Calculated properties

CuAg (space group P4/mmm), [001] axis strained by +3%, remaining dimensions unchanged
functional: LDA
remark: doubtful: the k-mesh, or the interpolation on it, may be too coarse
energy relative to the unstrained structure: 6.358 meV/atom
stress along the uniaxial loading direction (positive for tension): 5.070 GPa

SnGe3Si2N8 (space group Pm), under uniaxial strain of +2.4% in the [100] direction
functional: PBEsol
energy relative to the unstrained structure: 3.307 meV/atom
stress along the uniaxial loading direction (positive for tension): 3.947 GPa

CaCd2As2 (space group P-3m1), -1% biaxial strain in the (0001) plane
functional: PBE
energy relative to the unstrained structure: 2.075 meV/atom
mean in-plane stress σ∥ (positive = tensile): -1.192 GPa

NiPdCoFe (space group Pmmm), under uniaxial strain of -1% in the [100] direction
functional: EAM (force field)
energy relative to the unstrained structure: 0.273 meV/atom
stress along the uniaxial loading direction (positive for tension): -0.695 GPa

NbTiN2 (space group P4/mmm), [001] axis strained by +1.6%, remaining dimensions unchanged
functional: PBEsol
energy relative to the unstrained structure: 4.772 meV/atom
stress along the uniaxial loading direction (positive for tension): 9.930 GPa

ScYN2 (space group P3m1), (0001) in-plane biaxial strain of +2%
functional: PBEsol
energy relative to the unstrained structure: 12.72 meV/atom
mean in-plane stress σ∥ (positive = tensile): 7.859 GPa

Al2Ga4P5As (space group Cm), (001) in-plane biaxial strain of -1%
functional: GFN1-xTB (tight binding)
energy relative to the unstrained structure: 1.669 meV/atom
mean in-plane stress σ∥ (positive = tensile): -1.242 GPa

Pd3Sn (space group P-6m2), +1.2% biaxial strain in the (0001) plane
functional: SevenNet-0 (machine-learned potential)
energy relative to the unstrained structure: 0.991 meV/atom
mean in-plane stress σ∥ (positive = tensile): 0.714 GPa

Al3GaSb4 (space group R3m), (0001) in-plane biaxial strain of -0.75%
functional: PET-OMat-S (machine-learned potential)
energy relative to the unstrained structure: 1.165 meV/atom
mean in-plane stress σ∥ (positive = tensile): -0.836 GPa

alpha-quartz SiO2, (0001) in-plane biaxial strain of +0.8%
functional: PW91
remark: doubtful: it includes the strain energy of another functional's geometry
energy relative to the unstrained structure: -3.700 meV/atom

B3NP2 (space group Imm2), (100) in-plane biaxial strain of +2%
functional: PET-OMAD-S (machine-learned potential)
energy relative to the unstrained structure: 12.40 meV/atom
mean in-plane stress σ∥ (positive = tensile): 10.20 GPa

Zn6STe5 (space group Cm), -1% biaxial strain in the (010) plane
functional: PET-MAD-S 1.6+D3(BJ) (machine-learned potential)
energy relative to the unstrained structure: 1.539 meV/atom
mean in-plane stress σ∥ (positive = tensile): -0.978 GPa

SiGe7 (space group Pmm2), +2.25% [100]/[010] shear strain
functional: MACE-MPA-0 (machine-learned potential)
energy relative to the unstrained structure: 1.101 meV/atom
shear stress component: 0.682 GPa

Sn2S3Se (space group Cm), (100) in-plane biaxial strain of +1.5%
functional: PBE+D3(BJ)
energy relative to the unstrained structure: 4.286 meV/atom
mean in-plane stress σ∥ (positive = tensile): 1.911 GPa

TaTiV2O8 (space group Cm), -2% biaxial strain in the (001) plane
functional: PBEsol
remark: doubtful
energy relative to the unstrained structure: 11.21 meV/atom

Zn2MgO3 (space group Imm2), (001) in-plane biaxial strain of +1%
functional: PBE
energy relative to the unstrained structure: 0.700 meV/atom
mean in-plane stress σ∥ (positive = tensile): 0.962 GPa

GeSiO4 (space group I41md), under uniaxial strain of +2.25% in the [001] direction
functional: rigid-ion Morse (force field)
energy relative to the unstrained structure: 5.806 meV/atom
stress along the uniaxial loading direction (positive for tension): 8.979 GPa

In2Ga2SeTe3 (space group Pmm2), +1.5% shear strain between [001] and [100]
functional: MACE-MPA-0 (machine-learned potential)
energy relative to the unstrained structure: 0.508 meV/atom
shear stress component: 0.397 GPa

Ga2Al2AsP3 (space group Fmm2), +2% uniaxial strain along [010]
functional: SevenNet-l3i5 (machine-learned potential)
energy relative to the unstrained structure: 2.618 meV/atom
stress along the uniaxial loading direction (positive for tension): 1.961 GPa

Ti2CN (space group R-3m), +2.4% uniaxial strain along [1-100]
functional: PET-OMat-S (machine-learned potential)
energy relative to the unstrained structure: 7.259 meV/atom
stress along the uniaxial loading direction (positive for tension): 9.790 GPa

InCuGeS4 (space group I-4), (001) in-plane biaxial strain of +2.4%
functional: PBE
energy relative to the unstrained structure: 2.838 meV/atom
mean in-plane stress σ∥ (positive = tensile): 0.890 GPa

Al4InP2As3 (space group R3m), under uniaxial strain of -1% in the [0001] direction
functional: PET-OMAD-S (machine-learned potential)
energy relative to the unstrained structure: 0.820 meV/atom
stress along the uniaxial loading direction (positive for tension): -1.161 GPa

SnGe (space group I-4m2), [110] axis strained by +2%, remaining dimensions unchanged
functional: LDA
remark: doubtful: it includes the strain energy of another functional's geometry
energy relative to the unstrained structure: 8.196 meV/atom

Pb2SSe, sheet, +2% uniaxial strain along a shortest lattice vector
functional: LDA
energy relative to the unstrained structure: 2.316 meV/atom
uniaxial stress as force per unit width (positive for tension): 0.803 N/m